Q: What does r2SCAN+rVV10 give for BaCeO₃ perovskite (equilibrium Pnma lattice, pseudocubic axes a, b, c from shortest to longest) (remark: not checked against measurements)?
A: The mean angle subtended at a shared anion by adjacent octahedral cations is 155.7 ° and the largest absolute difference between a cell angle and 90° is 0.2 °.

Task: estimate the ωB97M-V//ωB97X-D3(BJ) result for gaseous Ru(O2CH)⁻ (quintet, anion of: (formato)ruthenium) (remark: the triplet is spin-contaminated, so the true gap may differ much).
Answer: electronic energy of the triplet state with respect to the quintet state 0.20 eV